compound & system & theory & remark & energy of the transition state relative to the gas-phase reactant [eV] \\
\hline
Al(CH$_{3}$)$_{3}$* → Al(CH$_{3}$)$_{2}$* + CH$_{3}$* on Rh(111) precovered with 6.0 Cl atoms/nm² & supercell area of 1.01 nm² & RPBE//rev-vdW-DF2 & the layer rearranges into a higher form than its reference, and a lower one may exist; any barrier to entering the layer is left out & 0.25 \\